DFT results

Crystal	Space group	Case	Method	Remark	Result
HfO2	Pca21	interstitial H next to interstitial H, charge -2, C1 symmetry, atom: the defect's H with the shorter distance to its nearest Hf, with 3 Hf, 4 O and 1 H as neighbours	r2SCAN	-	single-atom (Einstein) wavenumber (stiffest axis, with all other atoms held) 1687 cm-1; single-atom (Einstein) wavenumber (middle axis, with all other atoms held) 1290 cm-1; single-atom (Einstein) wavenumber (softest axis, with all other atoms held) 919 cm-1
Si	-	(Au_{Si}–Li_{i}) defect complex, charge 0, C3v symmetry, atom: the defect's Li, with 9 Si and 1 Au as neighbours	r2SCAN	the ground state's spin is unsure	single-atom (Einstein) wavenumber (stiffest axis, with all other atoms held) 440 cm-1; single-atom (Einstein) wavenumber (middle axis, with all other atoms held) 391 cm-1; single-atom (Einstein) wavenumber (softest axis, with all other atoms held) 390 cm-1; single-atom (Einstein) wavenumber (stiffest axis, with all other atoms held, 64-site cell, one k-point) 438 cm-1
cubic Sc2O3	Ia-3	(Al_{Sc}–Al_{Sc}) defect complex, charge +1, C1 symmetry, atom: the defect's Al with the shorter distance to its nearest O, with 5 O as neighbours	r2SCAN	-	single-atom (Einstein) wavenumber (stiffest axis, with all other atoms held) 429 cm-1; single-atom (Einstein) wavenumber (middle axis, with all other atoms held) 390 cm-1; single-atom (Einstein) wavenumber (softest axis, with all other atoms held) 366 cm-1
hafnon (HfSiO4)	-	(F_{O}–Y_{Hf}) defect complex, charge 0, Cs symmetry, atom: the defect's F, with 1 Si, 1 Y and 1 Hf as neighbours	r2SCAN	-	single-atom (Einstein) wavenumber (stiffest axis, with all other atoms held) 651 cm-1; single-atom (Einstein) wavenumber (middle axis, with all other atoms held) 296 cm-1; single-atom (Einstein) wavenumber (softest axis, with all other atoms held) 212 cm-1
GaAs	-	(Be_{Ga}–Te_{As}) defect complex, charge 0, C3v symmetry, atom: the defect's Be, with 3 As and 1 Te as neighbours	r2SCAN	-	single-atom (Einstein) wavenumber (stiffest axis, with all other atoms held) 483 cm-1; single-atom (Einstein) wavenumber (middle axis, with all other atoms held) 483 cm-1; single-atom (Einstein) wavenumber (softest axis, with all other atoms held) 397 cm-1
β-Ga2O3	-	N_{O} center, charge 0, at a 3-fold site of O, Cs symmetry, atom: the defect's N, with 3 Ga as neighbours	HSE06 at r2SCAN's lattice	-	single-atom (Einstein) wavenumber (stiffest axis, with all other atoms held) 706 cm-1
2H-WSe2	-	(Cl_{Se}–V_{W}) defect complex, 2H polytype, at the measured lattice, charge 0, C1 but nearly Cs symmetry, atom: the defect's Cl, with 2 W as neighbours	r2SCAN	the ground state's spin is unsure	single-atom (Einstein) wavenumber (stiffest axis, with all other atoms held) 285 cm-1; single-atom (Einstein) wavenumber (middle axis, with all other atoms held) 274 cm-1; single-atom (Einstein) wavenumber (softest axis, with all other atoms held) 192 cm-1
α-Al2O3	R-3c	Be_{Al} center, charge -1, C3 symmetry, atom: the defect's Be, with 3 O as neighbours	r2SCAN	-	single-atom (Einstein) wavenumber (stiffest axis, with all other atoms held) 703 cm-1; single-atom (Einstein) wavenumber (middle axis, with all other atoms held) 702 cm-1; single-atom (Einstein) wavenumber (softest axis, with all other atoms held) 377 cm-1
cubic BAs	F-43m	As on B's site next to interstitial H, charge +1, C3v symmetry, atom: the defect's H, with 1 As as neighbours	r2SCAN	the cell may be too small	single-atom (Einstein) wavenumber (stiffest axis, with all other atoms held) 2052 cm-1; single-atom (Einstein) wavenumber (middle axis, with all other atoms held) 1105 cm-1; single-atom (Einstein) wavenumber (softest axis, with all other atoms held) 1104 cm-1
MgO	-	(Li_{Mg}–N_{O}) defect complex, charge +3, Cs symmetry, atom: the defect's N, with 2 O, 1 Li and 3 Mg as neighbours	r2SCAN	-	single-atom (Einstein) wavenumber (stiffest axis, with all other atoms held) 820 cm-1; single-atom (Einstein) wavenumber (middle axis, with all other atoms held) 661 cm-1; single-atom (Einstein) wavenumber (softest axis, with all other atoms held) 481 cm-1
ZnO	-	P_{O} center, charge -1, C3v symmetry, atom: the defect's P, with 4 Zn as neighbours	RPBE at r2SCAN's lattice	-	single-atom (Einstein) wavenumber (stiffest axis, with all other atoms held) 377 cm-1
monoclinic ZrO2	P21/c	N on O's site next to Ta on Zr's site, charge -1, at a 4-fold site of O, C1 symmetry, atom: the defect's N, with 1 Ta, 3 Zr and 1 O as neighbours	r2SCAN	-	single-atom (Einstein) wavenumber (stiffest axis, with all other atoms held) 641 cm-1; single-atom (Einstein) wavenumber (middle axis, with all other atoms held) 531 cm-1; single-atom (Einstein) wavenumber (softest axis, with all other atoms held) 477 cm-1
bixbyite In2O3	Ia-3	(C_{O}–F_{O}) defect complex, charge -1, C1 symmetry, atom: the defect's F, with 4 In and 2 O as neighbours	r2SCAN	-	single-atom (Einstein) wavenumber (stiffest axis, with all other atoms held) 376 cm-1; single-atom (Einstein) wavenumber (middle axis, with all other atoms held) 289 cm-1; single-atom (Einstein) wavenumber (softest axis, with all other atoms held) 211 cm-1
wurtzite BeO	P6_3mc	(B_{Be}–B_{Be}) defect complex, charge -2, C1 symmetry, atom: the defect's B with the shorter distance to its nearest O, with 2 O, 1 B and 2 Be as neighbours	r2SCAN	-	single-atom (Einstein) wavenumber (stiffest axis, with all other atoms held) 1126 cm-1; single-atom (Einstein) wavenumber (middle axis, with all other atoms held) 792 cm-1; single-atom (Einstein) wavenumber (softest axis, with all other atoms held) 664 cm-1
diamond (C)	-	(B_{C}–B_{C}) defect complex, charge 0, D3d symmetry, atom: the other of the defect's two B, with 3 C and 1 B as neighbours	r2SCAN	-	single-atom (Einstein) wavenumber (stiffest axis, with all other atoms held) 1043 cm-1; single-atom (Einstein) wavenumber (middle axis, with all other atoms held) 1031 cm-1; single-atom (Einstein) wavenumber (softest axis, with all other atoms held) 645 cm-1
GaN	-	(P_{N}–P_{N}) defect complex, charge 0, Cs symmetry, atom: the defect's P, with 4 Ga as neighbours	r2SCAN	-	single-atom (Einstein) wavenumber (stiffest axis, with all other atoms held) 452 cm-1; single-atom (Einstein) wavenumber (middle axis, with all other atoms held) 441 cm-1; single-atom (Einstein) wavenumber (softest axis, with all other atoms held) 430 cm-1
Si2N2O	Cmc21	N on O's site, charge 0, Cs symmetry, atom: the defect's N, with 2 Si as neighbours	PBEsol at r2SCAN's lattice	-	single-atom (Einstein) wavenumber (stiffest axis, with all other atoms held) 1013 cm-1
4H-SiC	-	(Mg_{Si}–P_{C}) defect complex, 4H polytype, charge 0, Cs but nearly C3v symmetry, atom: the defect's Mg, with 4 C and 1 P as neighbours	r2SCAN	-	single-atom (Einstein) wavenumber (stiffest axis, with all other atoms held) 451 cm-1; single-atom (Einstein) wavenumber (middle axis, with all other atoms held) 392 cm-1; single-atom (Einstein) wavenumber (softest axis, with all other atoms held) 371 cm-1
zircon (ZrSiO4)	-	(La_{Zr}–H_{i}) defect complex, charge 0, C1 symmetry, atom: the defect's H, with 1 O as neighbours	r2SCAN	-	single-atom (Einstein) wavenumber (stiffest axis, with all other atoms held) 3168 cm-1; single-atom (Einstein) wavenumber (middle axis, with all other atoms held) 1200 cm-1; single-atom (Einstein) wavenumber (softest axis, with all other atoms held) 704 cm-1
wurtzite AlN	P63mc	B on Al's site next to Mg on Al's site, charge +1, Cs symmetry, atom: the defect's B, with 3 N as neighbours	r2SCAN	-	single-atom (Einstein) wavenumber (stiffest axis, with all other atoms held) 888 cm-1; single-atom (Einstein) wavenumber (middle axis, with all other atoms held) 790 cm-1; single-atom (Einstein) wavenumber (softest axis, with all other atoms held) 650 cm-1
zinc-blende CdTe	F-43m	P on Te's site next to P on Te's site, charge +2, C1 symmetry, atom: one of the defect's two P, with 1 P and 3 Cd as neighbours	r2SCAN	-	single-atom (Einstein) wavenumber (stiffest axis, with all other atoms held) 317 cm-1; single-atom (Einstein) wavenumber (middle axis, with all other atoms held) 296 cm-1; single-atom (Einstein) wavenumber (softest axis, with all other atoms held) 258 cm-1
ordered Hf0.5Zr0.5O2	Pc	(C_{O}–Si_{Hf}) defect complex, polar orthorhombic phase, Hf and Zr in alternate (001) planes, charge +2, at a 4-fold site of O, C1 symmetry, atom: the defect's Si, with 4 O and 1 C as neighbours	r2SCAN	-	single-atom (Einstein) wavenumber (stiffest axis, with all other atoms held) 606 cm-1; single-atom (Einstein) wavenumber (middle axis, with all other atoms held) 558 cm-1; single-atom (Einstein) wavenumber (softest axis, with all other atoms held) 365 cm-1
cubic Y2O3	Ia-3	Al on Y's site next to a vacancy of O, charge -2, C1 symmetry, atom: the defect's Al, with 2 O as neighbours	r2SCAN	-	single-atom (Einstein) wavenumber (stiffest axis, with all other atoms held) 419 cm-1; single-atom (Einstein) wavenumber (middle axis, with all other atoms held) 352 cm-1; single-atom (Einstein) wavenumber (softest axis, with all other atoms held) 271 cm-1
GaP	-	(N_{P}–O_{P}) defect complex, charge 0, Cs symmetry, atom: the defect's N, with 4 Ga as neighbours	r2SCAN	-	single-atom (Einstein) wavenumber (stiffest axis, with all other atoms held) 486 cm-1; single-atom (Einstein) wavenumber (middle axis, with all other atoms held) 469 cm-1; single-atom (Einstein) wavenumber (softest axis, with all other atoms held) 438 cm-1